amorphous InGaZnO4, In atom (neighbours O at 2.09, 2.15, 2.17, 2.17 and 2.20 Å; nearest metal Ga at 2.93 Å; 2.76 Å from the defect) at an O vacancy with one H 2.5 Å away (charge 0; as H on metal; the missing O was bonded to 2 In and 2 Zn; the metals nearest to the vacant site are In at 2.3 Å, Zn at 2.4 Å, Zn at 2.4 Å, In at 2.8 Å and Zn at 2.9 Å) / r2SCAN meta-GGA (remark: not checked against measurements; a learned potential made the glass; it may ionize in a larger cell; this method's Ga and In couplings were 30 to 70% too small in two measured radicals; the isotropic part lacks core polarization; this form is never the stable one in HSE06) / ¹¹⁵In Fermi contact hyperfine coupling: 234 MHz / ¹¹⁵In hyperfine interaction along the principal axis of weakest coupling: 232 MHz / principal hyperfine parameter A_ii of ¹¹⁵In (second largest in magnitude): 232 MHz / ¹¹⁵In A-tensor principal value (largest by absolute value): 239 MHz